Calculated properties

When the step TaBr₅* + Si* → TaBr₄* + SiBr* on TaSi₂(101̄2) with Si termination is calculated with rev-vdW-DF2 (remark: the barrier may be far too high, as the path may not begin at the reactant's lowest pose), the TS Ta···Br distance (bond cleavage) is 2.85 Å, the Br–Si distance in the transition state, forming bond is 2.72 Å, the ν_imag of the transition state (magnitude, slab frozen) is 37 cm^-1, the q_ads(TS), net Bader charge is -0.65 e and the E_ZPE(TS) − E_ZPE(IS) is -0.01 eV.
When Ta(NH₃)Br₄* dissociation to Ta(NH₃)Br₃* + Br* over ε-TaN(101̄1) with N termination is calculated with rev-vdW-DF2, the TS Ta···Br distance (bond cleavage) is 3.17 Å, the ν_imag of the transition state (magnitude, slab frozen) is 20 cm^-1, the q_ads(TS), net Bader charge is -0.45 e and the E_ZPE(TS) − E_ZPE(IS) is 0.00 eV.